First-principles data

[PBEsol on r2SCAN geometries] orthorhombic titanium disilicide (TiSi2) (Cmcm, no. 63), Rh diffusion via vacancies, on Si's site, paired with a vacancy of Si, axes a < c < b (remark: not checked against measurements): impurity–vacancy binding energy (positive if attractive) = -0.18 eV
[RPBE on r2SCAN geometries] trigonal tantalum hemicarbide (Ta2C) (P-3m1, no. 164), Hf diffusion via vacancies, on Ta's site, paired with a vacancy of Ta (remark: not checked against measurements): impurity–vacancy binding energy (positive if attractive) = 0.20 eV
[RPBE on r2SCAN geometries] orthorhombic zirconium disilicide (ZrSi2) (Cmcm, no. 63), Cu diffusion via vacancies, on Si's site, paired with a vacancy of Si, axes c < a < b (remark: not checked against measurements): impurity–vacancy binding energy (positive if attractive) = -0.24 eV
[RPBE on r2SCAN geometries] cubic purple plague (AuAl2) (Fm-3m, no. 225), K diffusion via vacancies, on Al's site, paired with a vacancy of Al (remark: not checked against measurements; may not be converged with the cell's size): impurity–vacancy binding energy (positive if attractive) = 1.34 eV
[optB86b-vdW on r2SCAN geometries] cubic AlSc (Pm-3m, no. 221), Mg diffusion via vacancies, on Al's site, paired with a vacancy of Al (remark: not checked against measurements): impurity–vacancy binding energy (positive if attractive) = 0.00 eV
[DFT (r2SCAN)] tetragonal iridium oxide (IrO2) (P42/mnm, no. 136), In diffusion via vacancies, on Ir's site, paired with a vacancy of Ir (remark: not checked against measurements): impurity–vacancy binding energy (positive if attractive) = 0.03 eV
[RPBE on r2SCAN geometries] TiTaN2 (I41/amd), Au migration by the vacancy mechanism, an ordered alloy, on N's site, paired with a vacancy of N (remark: not checked against measurements): impurity–vacancy binding energy (positive if attractive) = 0.45 eV
[DFT (r2SCAN)] cubic AlOs (Pm-3m, no. 221), Cd diffusion via vacancies, on Al's site, paired with a vacancy of Al (remark: not checked against measurements; in the lowest pair an atom of Os has filled the Al vacancy and left its own site empty): impurity–vacancy binding energy (positive if attractive) = 0.78 eV